compound & system & theory & ionization energy [eV] \\
\hline
TiCrBr6 & sheet & PBEsol & 4.97 \\